Calculated properties

compound & case & theory & remark & migration barrier in the easiest direction minus the bulk's [eV] & migration barrier in the easiest direction minus the bulk's, plus the segregation energy [eV] \\
\hline
diffusion of the pair of substitutional Cl and a vacancy on Co sites along the coincidence interface of Si-terminated CoSi2(111) with β-Si3N4(0001) & 4:1 coincidence cell, rotation angle 0°, Si₃N₄ strained by -1.2% and -1.2% & RPBE & the same calculation in r2SCAN missed its lab check; an idealized interface; a path might leave an antisite behind; depends on the coverage, as the cell is narrow & 0.22 & -1.02 \\
diffusion of the pair of substitutional S and a vacancy on Ti sites along the (011) twin boundary in C54 TiSi2 & lattice parameters labelled so that a < b < c & DFT-PBEsol & not checked against measurements; a path might leave an antisite behind; the defect's lowest form includes an antisite, and might come apart & -0.09 & -0.59 \\
diffusion of the Ni self-interstitial along the coincidence interface of Si-terminated NiSi2(111) with O-terminated α-quartz SiO2(0001) & 7:4 coincidence cell, rotation angle 19.1°, SiO₂ strained by 2.4% and 2.4% & RPBE & the same calculation in r2SCAN missed its lab check; an idealized interface; a path might leave an antisite behind & 0.32 & -1.09 \\
diffusion of the pair of substitutional Cl and a vacancy on N sites along the (10-12) twin boundary in WC-type TaN & - & DFT-r2SCAN & not checked against measurements; not relaxed in its magnetic state & -0.92 & -5.48 \\